Simulation summary

Calculations on Er3K4Te8Tm in R-3m, No. 166 with r2SCAN+rVV10 yield a ΔE_f of -1.64 eV atom⁻¹.